HfO₂ (polar orthorhombic Pca2₁) doped with Co on 3.12% of the cation sublattice and charge-balanced by vacancies on 1.56% of O sites, stress-free, one quasi-random Hf31CoO63 cell, uniform polarization reversal through the tetragonal structure
functional: r²SCAN
remark: not checked against measurements
ferroelectric switching barrier: 67.8 meV per formula unit
E_reversed − E_initial (dopants fixed in place): 10.0 meV per formula unit
spontaneous polarization Ps (half the switched charge along c): 48.4 μC/cm2

4H-SiC, B_{C}–F_{C}, 4H polytype, charge +1, spin 1/2, on the quasi-cubic site of C and the quasi-cubic site of C, about C1 symmetry, nucleus: Si with 3 C at 1.89 to 1.90 Å and 1 B at 1.96 Å, 6.32 Å from the atom with the most spin
functional: PBEsol on HSE06 geometries
remark: this charge is never the stable one
∫(ρ↑ − ρ↓) dV over the atom's Voronoi cell: 0.015 electrons

elementary step CH₃C(CH₂)N* + * → CH₃CN* + CH₂* on Si-terminated CoSi₂(111)
functional: r²SCAN+rVV10//rev-vdW-DF2
remark: the same calculation in rev-vdW-DF2 missed its lab check
activation energy (Ea) relative to the adsorbed reactant state: 1.54 eV

OH-covered SiO₂ (101) surface (α-cristobalite model) with 4.9 (Si-O)3Si-OH groups per nm², etch step (*CH2)(*O)2SiF + H(g) → (*O)2SiF• + *CH3 (H• breaking the Si-C back bond, from the C side; CH2 in place of one of the site's O neighbours), 1.63 nm² cell
functional: HSE06-D3(BJ)//r²SCAN+rVV10
remark: this method missed its lab check on barriers; semilocal DFT tends to lower or remove radicals' barriers; the product probably lies well above its usual form
transition-state energy relative to the final state, ETS − EFS: 1.15 eV

gas-phase reaction WF(OH)5 → W(OH)5 + F
functional: a collision-limit estimate on r²SCAN-D4//PBE0-D3(BJ)
remark: not checked against measurements
log10 of the upper limit to the high-pressure-limit rate constant (s⁻¹) at 200 °C: -33.8
log10 of the upper limit to the high-pressure-limit rate constant (s⁻¹) at 300 °C: -24.8
log10 of the upper limit to the high-pressure-limit rate constant (s⁻¹) at 400 °C: -18.6

ordered Ga₀.₁₂₅Al₀.₈₇₅N (Cm), point defect B_{N}, an ordered alloy, on the 4b site with 3 Al + 1 Ga neighbours at a mean 1.90 Å
functional: DD-RSH-CAM
(-2/-1) level relative to the valence band maximum: 4.18 eV
(-2/-1) level's depth below the conduction band minimum: 1.81 eV

wurtzite AlN with 8.33% Zn on the cation sublattice and 8.33% O on the anion sublattice, stress-free, one quasi-random Al44Zn4N44O4 cell
functional: HSE
remark: this method missed its lab check
calculated electronic band gap (counting any defect levels): 4.86 eV

Hf₀.₅Zr₀.₅O₂ (polar orthorhombic Pca2₁) doped with Mg on 3.12% of the cation sublattice and charge-balanced by vacancies on 1.56% of O sites, (001) film at 0% biaxial strain, one quasi-random Zr16Hf15MgO63 cell
functional: r²SCAN+rVV10
theoretical density: 8.007 g/cm3
effective polar phonon frequency ω_eff: 306 cm-1